First-principles data

Q: What does ωB97M-V/SMD//B3LYP-D4 with no outer waters give for the aqueous conversion of [Ce(C3H3O4)(H2O)7]³⁺ (tricapped trigonal prismatic, singlet, ligand bound by 2 carboxyl O, protonated at carboxyl O) to [Ce(C3H4O4)(OH)(H2O)6]³⁺ (square antiprismatic, singlet, ligand bound by 1 carboxyl O, protonated at carboxyl O ×2) (balanced by liquid water; ligand, in any protonation state: malonate) (remark: not checked against measurements)?
A: The change in standard Gibbs free energy at 25 °C is 4.1 kJ/mol.

Task: estimate the rev-vdW-DF2 result for HCOOH(ads) → CHOH(ads) + O(ads) on acetylacetonate-covered Rh(211) (1.7 ligands/nm²) (1.78 nm² cell, acac: acetylacetonate) (remark: this method missed its lab check on clean surfaces' barriers; any barrier to entering the layer is left out).
Answer: TS energy vs. gas-phase reactant -0.01 eV

Q: What does DFT-r2SCAN give for a Zn atom (bonded to 4 O; 3.31 Å from the defect) at an O vacancy (charge +2; the missing O was bonded to 1 In and 4 Zn; nearest metals Zn at 2.0 Å, Zn at 2.1 Å, Zn at 2.3 Å, In at 2.4 Å and Zn at 3.0 Å) in In-Zn-O in the amorphous phase (In:Zn at. ratio 1:3) (remark: such values missed their lab check; a learned potential made the glass; includes a lasting rearrangement of the glass)?
A: The C_Q(⁶⁷Zn) is 13.6 MHz and the η (EFG) is 0.75.

Task: estimate the RPBE//rev-vdW-DF2 result for the H-transfer step from adsorbed CNH to the Pt(111) surface, CNH* → CN* + H*.
Answer: barrier height from the adsorbed reactant to the transition state 1.33 eV

Task: estimate the ωB97M-V/SMD//B3LYP-D4 result for the transition state in the aqueous cleavage of the Hf-N bond of HfF3-NH2 (a cluster model of the oxidised surface of a nitride of Hf) by OH⁻ (3 further explicit waters, etchant at 1 mol/L, hydrolysis; at this point: Hf-N breaks).
Answer: WBI(Hf–N_leaving) 0.15, intrinsic atomic orbital (IAO) charge on the Hf center 1.77 e and charge of the departing N atom in the intrinsic atomic orbital basis -0.84 e

Q: What does r2SCAN+rVV10 on r2SCAN geometries give for (111) cleavage through a layer of substitutional Mn on Ir sites in Ir (Fm-3m) (Mn coverage 3.91 atoms nm⁻² or 1 per 4 primitive 1×1 cells, no net cell charge, cleavage through a 2.22 Å interlayer gap) (remark: not checked against measurements)?
A: The change in rigid work of separation per Mn atom relative to the pure crystal is -0.10 eV, the ideal cleavage strength (rigid separation, estimated at the opening where the r2SCAN stress peaks) is 42.9 GPa and the relative change in cohesive strength vs. the pure crystal (estimated at the r2SCAN peak-stress separation) is -4.9 %.

Task: estimate the HISS result for a C vacancy near the interface of nitrided SiO2 on the polar faces of 4H-SiC (1.3 Å into the 4H-SiC from interface 1, the Si face, (0001), of 4H-SiC against nitrided SiO2, at a site bonded to 4 Si) (remark: one site in one model; the same calculation in HSE06 missed its lab check).
Answer: thermodynamic charge-state transition energy (0/-1) measured from the valence band top of 4H-SiC 3.21 eV and thermodynamic charge-state transition energy (-1/-2) measured from the valence band top of 4H-SiC 3.63 eV

Task: estimate the r2SCAN molecular dynamics result for one impact of a neutral 25 eV Ar atom on α-cristobalite SiO2(101) at a coverage of 4.9 Cl/nm² (0° incidence (along the normal), aimed 0.1 Å from the top Si atom, passing an Cl 1.9 Å above the top at 0.79 Å and an Si at the top at 0.10 Å, slab temperature 0 K) (remark: one trajectory, not a mean).
Answer: Ar projectile depth at deepest penetration (from the topmost host atom, positive downward) -1.57 Å, closest-approach distance r_min of the projectile to any chlorine atom 1.73 Å, closest-approach distance r_min of the projectile to any oxygen atom 2.36 Å, closest-approach distance r_min of the projectile to any silicon atom 2.46 Å, largest recoil energy imparted to any one silicon atom of the target 1.53 eV and largest recoil energy imparted to any one oxygen atom of the target 1.95 eV